Simulation summary

Crystal	Space group	System	Functional	Remark	Result
Pd2PtHg2O8	C2/m	-	DFT-PBEsol	-	average volume per atom 13.0 Å³ per atom
Pt2Cu3	I4/mmm	-	BEEF-vdW	-	electronic density of states near the Fermi level (within about 0.2 eV) 0.499 states/eV per atom
MnGaAl2	I4/mmm	-	MACE-MPA-0 (machine-learned potential)	without LO-TO splitting	top zone-centre optical mode 328 1/cm
Ir5Ag	P4/mmm	-	DFT-PBEsol	-	lowest zone-center optical phonon frequency (negative if imaginary) 67.84 1/cm
NaTaF6	Fm-3m	+1% biaxial strain in the (111) plane	DFT (r2SCAN)	-	energy relative to the unstrained structure 0.005 meV per atom; half-trace of the in-plane stress tensor (compression negative) 0.233 GPa
YGaB2O6	R-3	-	DFT-PBEsol	-	E_f -2.71 eV per atom
HfMoN2	P4/mmm	in the TiMoN2 lattice	optB88-vdW	-	electronic density of states near the Fermi level (within about 0.2 eV) 0.575 states/eV per atom; average band velocity magnitude at EF 5.346 10⁵ m/s
PtPd2Cu	P4/mmm	-	EAM (force field)	-	C44 88.21 GPa; isotropic Poisson ratio (VRH) 0.368; speed of sound (longitudinal, polycrystalline) 4.595 km/s; S-wave velocity of the polycrystalline material 2.101 km/s; Debye temperature (elastic) 293.4 K
L12 TiPd3	-	-	hybrid DFT (HSE06)	-	computed bandgap 0.00 eV
Mg8Pt4Pd2ZnCu	P2/m	-	PET-MAD-S 1.6 (machine-learned potential)	without LO-TO splitting	top zone-centre optical mode 321 1/cm
BaPd2S4	P21/m	(001)-plane biaxial strain: -1.6%	evGW0@PBEsol	-	computed bandgap 1.55 eV
Cd3S2Te	Immm	-	DFT-PBEsol	-	Debye temperature (elastic) 258.1 K
TaTiCoIn	P4mm	-	DFT (r2SCAN)	-	electronic density of states near the Fermi level (within about 0.2 eV) 0.627 states/eV per atom; average band velocity magnitude at EF 3.069 10⁵ m/s; electron spin polarization in an energy window around EF 20.45 %; maximum site-projected spin moment 1.178 μB
SnZr3Se6Te2	P3m1	under 4.5 GPa	r2SCAN+rVV10	-	average volume per atom 24.6 Å³ per atom
Li2CdGeSe2Te2	Aem2	-	PET-OMAD-S+D3(BJ) (machine-learned potential)	-	E_f -0.46 eV per atom
MgY2GaO	P4/mmm	-	MACE-MPA-0 (machine-learned potential)	-	bulk modulus 83 GPa
SnPbSeTe	P4/nmm	(001)-plane biaxial strain: -1.5%	rev-vdW-DF2	-	unit-cell parameter a 4.360 angstrom; lattice parameter c 12.58 angstrom; calculated density 7.398 g cm⁻³; mean distance to the closest neighbouring atom 3.021 angstrom; minimum distance from Pb to its nearest neighbors 3.085 angstrom; maximum distance from Pb to its first-shell neighbors 3.229 angstrom
Mg2SnO4	Cmc21	-	DFT (r2SCAN)	-	computed bandgap 3.34 eV
Mo4Al2CN	P-31m	-	PET-OMat-S (machine-learned potential)	-	average volume per atom 13.0 Å³ per atom
HfVW2O10	Cm	-	hybrid DFT (HSE06)	-	maximum site-projected spin moment 0.955 μB
Bi2Te3-type In2Te3	R-3m	-	rVV10	-	electronic density of states near the Fermi level (within about 0.2 eV) 0.311 states/eV per atom
MgAl2Ga	I-4m2	in the MgIn2Ga lattice	DFT (r2SCAN)	-	electronic density of states near the Fermi level (within about 0.2 eV) 0.396 states/eV per atom; average band velocity magnitude at EF 12.22 10⁵ m/s
Al4N3P	Cm	-	hybrid DFT (HSE06)	-	computed smallest direct gap 1.341 eV; mh* (harmonic average over directions) 0.392 m_e; median optical transition energy E_med 7.753 eV
FeCo3Pd	P21/m	-	r2SCAN+rVV10	-	magnetic moment per atom 1.77 μB per atom